## AlO4P [Pnma]
r²SCAN results
ΔHf: -2.79 eV per atom
expt.: AlO4P (phase not stated): formation enthalpy -1733 kJ/mol, or -2.994 eV/atom (298 K)

## O4Y3 [P21/c]
r²SCAN results
ΔHf: -3.64 eV per atom

## K2MnO4 [Pnma]
r2SCANh results
calculated smallest direct gap: 1.16 eV
D_calc: 2.88 g/cm3
formation energy with respect to competing phases: -7 meV/atom
expt.: density 2.8 g/cm³ (296 K)

## F2O4Ru2V [Pmn21]
r2SCAN+U results
ΔHf: -1.86 eV per atom

## MoN5Zr3 [P-1]
r²SCAN results
ΔHf: -1.51 eV per atom

## Hf12CrSn5C6 [P-62m]
r²SCAN results
calculated band gap Eg: 0.00 eV

## BFeIr2 [P63/mmc]
r²SCAN results
max. atomic moment: 3.25 μB
μ_0M_s: 0.84 T
absolute spin polarisation at the Fermi level: 40 %
energetic preference for ferromagnetism over the lowest-lying alternative ordering: 71 meV per magnetic atom

## GeO4Ru [P21212]
r²SCAN results
ΔHf: -1.43 eV per atom